Q: What does LAK on r2SCAN geometries give for a Zn atom (bonded to 5 O at 2.00 to 2.27 Å) (the higher in coupling of 2 such) in InGaZnO4 (amorphous, low density, 5.24 g/cm³) (defect-free, quenched sample 6) (remark: such values missed their lab check; a learned potential made the glass)?
A: The ⁶⁷Zn quadrupolar coupling constant C_Q is 28.7 MHz.